Crystal, Symmetry, Theory, Remark, Energy of mixing from YOF and YSeF in the P4/nmm structure [meV/atom]
Y₄SeO₃F₄, I4mm, r²SCAN, doubtful: the cell and its end members may not have kept one structure, 234.5